Calculated properties

HSE06 run on BeZnTe2 (space group P3m1), (11-20) surface, 8.2 Å film finished: calculated band gap = 2.95 eV
WC run on V3Mo2 (space group R-3m), (11-20) face, 8.5 Å film finished: vacuum work function = 4.67 eV
HSE06 run on IrPdZnSn (space group I-4m2), (100) face, 6.2 Å film finished: DOS near EF (about ±0.2 eV) = 0.337 states/eV per atom
r²SCAN+D3(BJ)-ATM run on Sc2AsS (space group R-3m), (11-20) face, 9.3 Å film finished: DOS near EF (about ±0.2 eV) = 0.469 states/eV per atom
r²SCAN run on Ni6SnSe2 (space group Cm), Ga(Sn), 1 in 4 finished: cell length a = 5.149 angstrom, lattice constant b = 5.149 angstrom, c-axis lattice parameter = 9.625 angstrom, mean dopant–neighbour distance over the 12 closest atoms = 2.539 angstrom, relative change in volume per atom = -1.403 %
r²SCAN run on W3MoCrN5 (space group P3m1), Bi substituting for Mo, 1 in 4 finished: DOS near EF (about ±0.4 eV) = 0.380 states/eV per atom, spin polarization near EF = 9.77 %, net μ_spin per cell = 9.214 μ_B, maximum spin magnetic moment on a single atom = 2.427 μ_B
HSEsol run on NbV4Mn5 (space group P4/mmm), (101) face, 8.5 Å film finished: calculated band gap = 0.00 eV
r²SCAN run on Ga4PAs2Sb (space group P-4m2), V(Sb)⁰, 32-atom cell, from the pure elements finished: formation energy E_f = 2.89 eV
SOGGA run on AlSb (space group P42/mnm), (101) surface, 11.3 Å film finished: E_vac − E_VBM = 4.88 eV [expt.: AlSb (F-43m): ionisation energy 5.2 eV]
BEEF-vdW run on Co4Pd3Pt (space group Cm) finished: magnetic moment = 1.10 Bohr magnetons per atom
PBEsol+DMFT run on LaVNiP2 (space group I-4m2) finished: max. long-lived d moment (PM state) = 0.790 μ_B, largest instantaneous d-shell magnetic moment = 1.996 μ_B
PBEsol run on Sc4IrCu2Al (space group R-3m), (10-10) face, 4.0 Å film finished: DOS near EF (about ±0.2 eV) = 1.058 states/eV per atom
HISS run on Hf7Ta (space group Im-3m) finished: atomic volume = 22.4 Å3/atom
PBEsol run on alpha-PbO2-type TiO2, Gd(Ti), 1 in 8 finished: net μ_spin per cell = 6.001 μ_B, maximum spin magnetic moment on a single atom = 6.631 μ_B
mBEEF run on RhCu (space group I4_1/amd), (101) face, 9.9 Å film finished: DOS near EF (about ±0.2 eV) = 1.195 states/eV per atom
r²SCAN run on La6UO12 (space group R-3), neutral La vacancy, 38-atom cell, from the pure elements finished: formation energy E_f = 13.97 eV
HISS run on Ti2FePtSb2 (space group I-42d), (110) face, 6.4 Å film (remark: doubtful: it includes the strain energy of another functional's geometry) finished: surface energy per unit area = 1.76 J/m2
r²SCAN+D3(BJ) run on Zr3SSe4Te (space group P3m1), Se(Te)⁰, 36-atom cell (remark: doubtful: the average over energy may be far from the value at the Fermi level itself, and can even change the other way) finished: DOS near EF (about ±0.4 eV) = 0.123 states/eV per atom
PET-OMAD-S (machine-learned potential) run on BaYSe2F (space group P4/mmm), In(Y), 1 in 8 finished: substitution energy E_sub = 4.49 eV
SevenNet-0+D3(BJ) (machine-learned potential) run on Al6BP7 (space group R3m), Se(P) (site 4 of 7), 1 in 21 finished: substitution energy E_sub = -0.30 eV
HSE06 run on InSn (space group I4_1/amd), (110) face, 6.9 Å film finished: DOS near EF (about ±0.2 eV) = 0.349 states/eV per atom
r²SCAN+D3(BJ) run on Ti2Pt3Se10 (space group C2/m), isolated sheet, 1 layer finished: conduction band minimum below the vacuum level = 5.01 eV
HSE12s run on ZrTaAlC (space group P6_3mc), O(C), 12.5% O finished: DOS near EF (about ±0.4 eV) = 0.276 states/eV per atom
r²SCAN run on HfZrCGe (space group P-6m2), V(Ge)⁰ (next to 6 Zr), 32-atom cell, from the pure elements (remark: doubtful) finished: formation energy E_f = 2.18 eV